First-principles data

| formula | space group | system | functional | remark | result |
|---|---|---|---|---|---|
| Y3GeN2 | P6_3/mmc, No. 194 | - | r²SCAN | - | calculated density 5.76 g/cm3; energy above the convex hull of competing phases 106 meV atom⁻¹; cohesive energy per atom 5.83 eV/atom; DOS at E_F 0.18 per eV per atom |
| Y2AgSe | Cmcm, No. 63 | (010) slab | r²SCAN | - | surface energy σ 0.58 J/m2 |
| Zn3TeS2 | Cc | - | DD-RSH-CAM with spin-orbit coupling | - | calculated electronic band gap 2.97 eV |
| Pd2TlTe | Pmma | - | HSE06 with spin-orbit coupling | - | calculated electronic band gap 0.00 eV |
| LaZn3Si | I4mm | - | PBEsol | - | shear modulus G 58 GPa; E-modulus 143 GPa |
| CdZn4Te4Se | Imm2, No. 44 | - | HSE06 | - | net magnetization 0.00 Bohr magnetons per atom |
| Pd15TiSe32 | P1, No. 1 | - | r²SCAN | the magnetic order is undecided | net magnetization 0.03 Bohr magnetons per atom |
| Ba8Nb7O24 | P3m1, No. 156 | neutral oxygen vacancy (V_O) | r²SCAN | - | vacancy-induced Δμ_tot 0.94 μB |
| trigonal Na4Ti5O12 | - | - | r²SCAN | - | shear modulus G 68 GPa; E-modulus 178 GPa |
| Ca2Pd3 | Cmce, No. 64 | (010) slab | r²SCAN | - | vacuum work function 2.91 eV |
| Ca2Au9Zn3 | C222, No. 21 | - | r²SCAN | - | calculated density 13.07 g/cm3; energy above the convex hull of competing phases 7 meV atom⁻¹; cohesive energy per atom 3.29 eV/atom; DOS at E_F 0.27 per eV per atom |
| CsHgScTe3 | Cmcm, No. 63 | - | the study of doping limits (r2SCAN+rVV10, against HSE06's band edges) | - | n-type pinning energy below the CBM 0.65 eV; p-type doping limit relative to the valence band maximum -0.34 eV |
| Nb5Se | Cmmm, No. 65 | non-spin-polarized | r²SCAN | - | calculated density 8.59 g/cm3; DOS at E_F 0.79 per eV per atom |
| Er6MnBi2 | P-62m, No. 189 | - | r2SCAN+rVV10 | - | calculated density 9.99 g/cm3; DOS at E_F 0.38 per eV per atom |
| V2Fe3Ge | P63/mmc | - | r²SCAN | - | mean energy for a set of vacant lattice sites 1.84 eV |
| BaPd3Zn2 | P6/mmm, No. 191 | (21-31) slab | r²SCAN | - | surface energy σ 1.12 J/m2 |